PBEsol predicts that Cs2ClBr [#123] (under biaxial strain of -3% in the (001) plane) has a lowest Γ-point phonon frequency excluding acoustic modes (imaginary reported as negative) of 39.19 1/cm, an ε∞ (isotropic average) of 3.181, a directionally averaged long-wavelength refractive index of 1.784 and an extraordinary minus ordinary refractive index of 0.012.
LDA predicts that tin silicide (SnSi5) [#156] (under biaxial strain of -1.2% in the (0001) plane) has a lowest Γ-point phonon frequency excluding acoustic modes (imaginary reported as negative) of 68.99 1/cm.